First-principles data

Formula; Space group; System; Functional; Remark; Result; experimental value
Li4LaCaGe4; C2/m; -; PET-OMAD-S (machine-learned potential); without LO-TO splitting; highest optical phonon frequency at Γ 360 1/cm; -
TlCsFBr; P4mm; -; PET-MAD-S 1.6 (machine-learned potential); without LO-TO splitting; highest optical phonon frequency at Γ 222 1/cm; -
Hf2SnBaO6; P4/mmm; -; SevenNet-l3i5 (machine-learned potential); -; average volume per atom 14.5 A^3/atom; -
ZnMg5O6; P31m; -; DFT-PBEsol; without LO-TO splitting; highest optical phonon frequency at Γ 554 1/cm; -
MnFe2Co; P2/m; +2% biaxial strain in the (001) plane; DFT (r2SCAN); -; "density of electronic states g(E) within roughly 0.2 eV on either side of the Fermi level 0.538 states/eV per atom; average vF 3.858 10⁵ m/s; spin polarization near EF -43.33 %; maximum spin magnetic moment on a single atom 3.268 Bohr magnetons"; -
ordered In0.5Al0.5Bi; P3m1; -; DFT-PBE; -; E_f 0.05 eV/atom; -
IrCu3; R-3m; -; DFT-PBEsol; doubtful: it includes the strain energy of another functional's geometry; E_f 0.09 eV/atom; -
Zr2HfN3; I4/mmm; -; DFT (LDA); -; density of electronic states g(E) within roughly 0.2 eV on either side of the Fermi level 0.309 states/eV per atom; -
AlTiSc2O6; P4/mmm; -; DFT (r2SCAN); doubtful: it includes the strain energy of another functional's geometry; E_f -3.05 eV/atom; -
Ni2PF; R-3m; -; DFT-PBEsol; -; E_f -0.70 eV/atom; -
Sr2ZrNbO6; P4/mmm; -; DFT (LDA); -; density of electronic states g(E) within roughly 0.2 eV on either side of the Fermi level 0.200 states/eV per atom; -
Tl3AsSe3; R3m; -; DFT (r2SCAN); -; calculated minimum direct energy gap 1.012 eV; band gap = 1.3 eV
Ir2Co3Cr3; P-6m2; +1.6% biaxial strain in the (0001) plane, other dimensions held; DFT (LDA); -; "density of electronic states g(E) within roughly 0.2 eV on either side of the Fermi level 1.072 states/eV per atom; strain energy 13.29 meV atom⁻¹; ⟨σ∥⟩ (tension positive) 11.43 GPa"; -
Al4Te2SeS; P3m1; +2% uniaxial strain along [1-100]; GLLB-SC; -; harmonic average of the effective mass of holes over crystal directions 0.395 m0; -
TaTeSe; -; sheet, on the lattice of MoTeSe; DFT (r2SCAN); -; E_vac − EF 4.96 eV; -
21R-SiC; R3m; -2% biaxial strain in the (0001) plane; DFT-PBEsol; -; "harmonic average of the effective mass of holes over crystal directions 0.737 m0; strain energy 16.20 meV atom⁻¹; ⟨σ∥⟩ (tension positive) -12.93 GPa"; unstrained SiC (phase not stated): hole mass = 1 m_e